Crystal & Symmetry & Case & Functional & Remark & Result & experimental value \\
\hline
calcium zirconium titanium oxide Ca3ZrTi2O9 & #123 & - & PBEsol & - & calculated electronic band gap 1.5 eV & - \\
ordered GaP0.25As0.75 & #6 & - & PBEsol & - & atomic volume 22 Å3/atom & - \\
B2 HfIr & #221 & - & LAK & doubtful & average DOS within approximately ±0.2 eV of the Fermi level 0.944 states/eV per atom; ⟨vF⟩ 5.313 10⁵ m/s & - \\
AlBP2 & P-3m1 & - & r²SCAN & - & average DOS within approximately ±0.2 eV of the Fermi level 0.285 states/eV per atom & - \\
4H-ZnS & #186 & initial structure: P63mc & GW (G0W0@PBE) & - & calculated electronic band gap 3.2 eV & band gap = 3.85 eV (4H) \\
ordered GaTe0.5Se0.5 & - & two-dimensional crystal & r²SCAN & - & average nearest-neighbor distance 2.504 Å; vertical distance between the top and bottom atoms 4.843 Å; lattice parameter a 3.935 Å; avg. NN distance at the Ga site (4 neighbors) 2.539 Å & - \\
C1 Ge1 Sn1 Zr1 & #156 & - & rev-vdW-DF2 & - & atomic volume 20 Å3/atom & - \\
ordered Cs0.6Rb0.4Br0.4I0.6 & #139 & under uniaxial strain of +2.4% in the [001] direction, other dimensions fixed & PBEsol & - & calculated electronic band gap 3.6 eV & - \\
sinoite (Si2N2O) & - & under biaxial strain of -1.2% in the (010) plane & PBEsol & - & lowest q = 0 optical phonon frequency ν_opt (minus sign if imaginary) 185.3 cm^-1 & - \\
lithium tungsten oxide Li2WO4 & #227 & - & HSE06@PBE & - & calculated electronic band gap 6.5 eV & Li2WO4 (R-3): optical gap = 3.5 eV (indirect-transition Tauc fit, Kubelka-Munk Tauc plot) \\
TaNbP2 & C2 & - & LDA & doubtful: it includes the strain energy of another functional's geometry & E_form -1.1 eV per atom & - \\
ordered Hf0.25Zr0.75O2 & #121 & - & LDA & doubtful: it includes the strain energy of another functional's geometry & E_form -3.9 eV per atom & - \\
silver selenide Ag2Se & #225 & ε_biax = +2.4% in the (001) plane, all other strains zero & PBE & - & strain-induced change in total energy 7.816 meV/atom; average in-plane normal stress (+ tensile, − compressive) 2.471 GPa & - \\
ordered Ga2Se1.5Te1.5 & - & two-dimensional crystal & PBE & doubtful & ionization energy 4.9 eV & - \\
indium gallium nitride InGa2N3 & #36 & uniaxial strain ε = -1.5% along [100] & HSE06@PBE & - & calculated Eg^dir 1.930 eV & - \\
ordered SnS0.5Se0.5 & #166 & ε_biax = -3% in the (10-10) plane, all other strains zero & PET-OMAD-S (machine-learned potential) & - & lowest q = 0 optical phonon frequency ν_opt (minus sign if imaginary) 63.51 cm^-1 & - \\